Calculated properties

Crystal & Space group & System & Method & Remark & Result \\
\hline
stannite Cu2CdSnSe4 & I-42m & Ge atom occupying a Se lattice site, 1-in-16 replacement & SevenNet-0 (machine-learned potential) & - & substitution energy 1.5 eV \\
FeZrBr6 & C2/m & - & r²SCAN0 & doubtful & calculated widest gap near the Fermi level 4.313 eV \\
Sc3Pd2Zn(110) & P4/mmm & 9.3 Å thick & HSEsol & doubtful: it includes the strain energy of another functional's geometry & surface energy 1.4 J/m² \\
Ti6MnP2 & P31m & W atom occupying a Ti lattice site (12-fold site), 1-in-18 replacement & DFT-PBEsol & - & density of states within about 0.4 eV of the Fermi level 0.939 states/eV per atom \\
Al2TeSe4 & I4/m & P atom occupying a Se lattice site, 1-in-16 replacement & DFT-PBEsol & doubtful & net spin moment of the cell 0.117 μB; largest spin moment on one atom 0.040 μB \\
Mg4PdZn2 & - & (0001) film, about 7 Å thick (on the ordered crystal's own axes), with Li for the outermost Mg & hybrid DFT (HSE06) & - & calculated band gap 0.0 eV \\
BeCdSe2(100) & Pmn21 & 11.7 Å thick & DFT-PBEsol & - & surface energy 0.3 J/m² \\
SrTa4O11 & P6322 & Fe atom occupying a Ta lattice site (site 2 of 2), 1-in-8 replacement & DFT-PBEsol & - & substitution energy 7.6 eV \\
Ba4SiGeO8 & Pm & - & hybrid DFT (HSE06) & - & volume 18 Å³ per atom \\
In4Al3As6Sb & Cm & neutral As-site vacancy (site 2 of 6), 42-site supercell & hybrid DFT (HSE06) & - & calculated widest gap near the Fermi level 0.267 eV; calculated gap between filled and empty levels 0.000 eV \\
Si2Te2I & P-1 & free-standing 2D crystal, 1 ML & mTASK & - & ionization potential 5.0 eV \\
MgSc3In & Cmcm & (110) surface, 9.1 Å film & DFT-PBEsol & - & surface energy 1.4 J/m² \\
Nb7Mn6 & R-3m & (10-11) surface, 12.6 Å film & DFT (r2SCAN) & doubtful: two programs disagree under PBEsol & net magnetic moment 1.0 μB per atom \\
La3Pt9ZnB2 & P-3m1 & N substituting for B, 1 in 4 & DFT (r2SCAN) & - & lattice constant a 5.810 Å; lattice constant c 9.334 Å; mean distance from the doped site to its 6 nearest neighbours 2.207 Å; change in volume per atom 0.293 % \\
MoPt3Pd3(0001) & P63/m & 9.0 Å thick & optB88-vdW & - & density of states within about 0.2 eV of the Fermi level 0.934 states/eV per atom \\
Sr2Au5Al5 & Pmmm & Pd atom occupying an Au lattice site (next to 6 Al), 1-in-10 replacement & hybrid DFT (HSE06) & - & density of states within about 0.4 eV of the Fermi level 0.333 states/eV per atom \\